Simulation summary

Calculations on Pd5Se4 (space group P21/c) with r2SCAN+rVV10 yield a bulk modulus of 117 GPa.
Calculations on Li4Zr3S8 (space group P4_132) with DFT (r2SCAN) yield a bulk modulus of 45 GPa.
Calculations on PrMg6Si2 (space group P4/mmm) with DFT (r2SCAN) yield a density of 2.91 g/cm³, an energy above competing phases of 20 meV/atom and a states at Fermi level of 0.32 per eV per atom.
With r2SCANh, we obtain for Be16Si16SbAs15P16 (space group P1) a volume of 18 Å³ per atom.
Calculations on InNbO4 (space group C2/m) with DFT (r2SCAN) yield an energy of formation of -2.5 eV per atom.
Calculations on a (510)-oriented surface of Cd5SeS4 (space group Cmc2_1) with r2SCAN+rVV10 yield a surface energy of 0.5 J/m².
Calculations on BaZrN2 (space group P4/nmm) with DFT (r2SCAN) yield a density of 5.83 g/cm³, an energy above competing phases of -136 meV/atom and a cohesive energy of 5.85 eV/atom.
With DFT (r2SCAN), we obtain for KRh2As2 (space group I4/mmm) a density of 6.11 g/cm³, an energy above competing phases of -123 meV/atom, a cohesive energy of 4.20 eV/atom and a states at Fermi level of 0.29 per eV per atom.
Calculations on Li4Pd3Ga (space group R-3m) with DFT (r2SCAN) yield a shear modulus of 22 GPa and a Young's modulus of 59 GPa.
With r2SCANh, we obtain for KInTe2 (space group I4/mcm) a calculated least direct gap of 2.12 eV, a calculated band gap with spin-orbit coupling of 1.73 eV, a density of 4.84 g/cm³ and an energy above competing phases of -76 meV/atom.
With DFT (r2SCAN), we obtain for the (121) surface of YAlO3 (space group Pnma) an adsorption energy of H on an anion of 0.90 eV.
Calculations on MnAlSi (space group I4mm) with DFT (r2SCAN) yield a bulk modulus of 188 GPa.
Calculations on Mg3Al2Si3O12 (space group Ia-3d) with DFT (r2SCAN) yield an energy of formation of -3.1 eV per atom. Experimentally, Mg3Al2Si3O12 (Ia-3d) has a formation enthalpy of -6286.5 kJ/mol (pyrope, 298 K, assessed for consistency with phase equilibria).
Calculations on a substitutional Ir impurity at the Ge site (Ir_Ge) in In4GeS4 (space group Pa-3) with the study of a defect in DD-RSH-CAM (with r2SCAN's lattice and size correction) yield a defect's donor level by DD-RSH-CAM, below the conduction-band bottom of 0.93 eV, a defect's acceptor level by DD-RSH-CAM, above the valence-band top of 1.70 eV and a defect's deepest level by DD-RSH-CAM, from the nearer band edge of 0.93 eV.
Calculations on La3PtI3 (space group I4_132) with r2SCAN+rVV10 yield a net moment of 0.0 μB per atom.
Calculations on LiBiGe3Te5 (space group Cm) with DFT (r2SCAN) yield a volume of 29 Å³ per atom.
With DFT (r2SCAN), we obtain for Ba3La4O9 (space group Cc) an electronic permittivity by r2SCAN of 4.35.
With DFT (r2SCAN), we obtain for a (100)-oriented surface of Sc16RuAl47 (space group I4/mmm) a surface energy of 1.6 J/m².
With DFT (r2SCAN), we obtain for BaPd3Au2 (space group P6/mmm) a volume of 21 Å³ per atom.
With DFT (r2SCAN), we obtain for Sc2Rh5Sb (space group Pbam) a mean energy of a set of vacancies of 1.93 eV.
With hybrid DFT (HSE06), we obtain for monoclinic RbTaO3 (space group C2/m) a calculated least direct gap of 5.27 eV.
With r2SCAN+rVV10, we obtain for MgHgSi2As4 (space group I-4) an elongation of the equilibrium shape of 1.03, a flatness of the equilibrium shape of 1, a share of the equilibrium shape on its main form of face of 30 %, a mean surface energy of the equilibrium shape of 0.80 J/m², a formation energy of a 5 nm particle of -0.078 eV per atom and a sphericity of the equilibrium shape of 0.95.
Calculations on Li12Fe4SbO3(HPO4)3(PO4)4(OH) (space group P1) (gap: own, wavelength: 589, thickness: 500) with r2SCAN+U with independent particles and r2SCAN+U's gap, at long wavelengths yield a long-wave refractive index by independent particles of 1.72 and a long-wave birefringence by independent particles of 0.067.
Calculations on SrCaMgP2 (space group Cmc2_1) with G0W0 with spin-orbit coupling yield a calculated band gap of 2.2 eV.